Computed values

At the r2SCAN level, MgV2Rh4Pd5 [P4/mmm] shows a calculated band gap of 0.0 eV. At the HSE06 level, ordered Na0.2Li0.8F [No. 12] shows a calculated band gap of 10.5 eV.